Calculated properties

Formula & Space group & System & Functional & Formation energy E$_{f}$ of the defect with charge +1 for a Fermi level at the top of the valence band [eV] & Formation energy E$_{f}$ of the defect with charge 0 for a Fermi level at the top of the valence band [eV] & Formation energy E$_{f}$ of the defect with charge -1 for a Fermi level at the top of the valence band [eV] \\
\hline
Bi2O2(SO4) & C2/c & F on O's site, site 8f at 0.25 0.47 0.62, in the growth that favours it most & r2SCAN with HSE06 band edges & -2.07 & 1.26 & 5.17 \\